When isolated Cs atom on defective free-standing ML 1H-MoTe2 (one V_Te, upper Te sublayer) is calculated with RPBE on r²SCAN+rVV10 geometries (remark: not checked against measurements), the penetration barrier from above, relative to the landing site is 4.30 eV and the through-layer migration barrier for an atom landing on the lower face, relative to its landing site is 3.48 eV.